Computed values

The (10-10) face of TaMnGe (P-62m, no. 189) (5.6-Å-thick slab) was studied in hybrid DFT (HSE06) (remark: doubtful: the result may owe much to the strain of another method's geometry), where its magnetic moment equals 0.74 μB/atom. Ca3FeO (Pm-3m) was studied in DFT-PBEsol, where its elastic constant C44 equals 34.19 GPa, its largest spin moment on one atom equals 2.703 μB, its Poisson's ratio (Hill average) equals 0.258, its longitudinal speed of sound in a polycrystal equals 5.370 km/s, its transverse speed of sound in a polycrystal equals 3.065 km/s and its elastic Debye temperature equals 366.9 K. Within DFT-PBEsol, Si_V⁰ in VNi₂Si₃ (P-4m2, no. 115) (24-atom simulation cell) is found to have a density of states within about 0.4 eV of the Fermi level of 0.560 states/eV per atom, a spin polarisation near the Fermi level of 10.64 %, a net spin moment of the cell of 1.088 μB and a largest spin moment on one atom of 0.541 μB. Within DFT (r2SCAN), Ta_Mo⁰ in Ta₄MoCr (P4/mmm, no. 123) (24-atom simulation cell) is found to have a density of states within about 0.4 eV of the Fermi level of 1.039 states/eV per atom. Within HISS, Ir_Co in FeCoNi₂B₂ (Cm, no. 8) (1 out of 6) (remark: doubtful) is found to have a net spin moment of the cell of 29.43 μB. V_Te⁰ (site 2 of 3) in a sheet of ordered MoSe₀.₅Te₁.₅ (36-atom simulation cell) was studied in hybrid DFT (HSE06), where its density of states within about 0.4 eV of the Fermi level equals 0.144 states/eV per atom. Cd₅ZnSe₂Te₄ (P3m1, no. 156) was studied in r2SCAN+rVV10, where its computed widest gap near the Fermi level equals 0.740 eV and its computed gap between filled and empty levels equals 0.740 eV. Within DFT-PBEsol, a (100) slab of CaLa₂Pd (thickness: approx. 11 Å, indexing: ordered cell, substitution: Mg for outermost Ca) is found to have a work function of 2.99 eV. Within WC, MgGaAlS₃Se (P1, no. 1) is found to have a hole mass (harmonic mean over directions) of 1.283 m_e. Within DFT (r2SCAN), the (110) face of Nb₄Mo₃Cr (P4/mmm, no. 123) (9.0-Å-thick slab) (remark: doubtful: it includes the strain energy of another functional's geometry) is found to have a surface energy of 2.63 J/m2. C_Si⁰ (site 4 of 4) in TaSi₂C₃ (Cm, no. 8) (36-atom host supercell, chemical potentials taken from the elemental phases) was studied in r2SCAN+SOC (remark: doubtful: it includes the strain energy of another functional's geometry), where its formation energy equals 3.52 eV. Ga_Al (site 1 of 2) in In₅Al₂Sb₇ (Cm, no. 8) (1 out of 6) was studied in vdW-DF3-opt1 (remark: doubtful: it includes the strain energy of another functional's geometry), where its substitution energy equals 0.16 eV.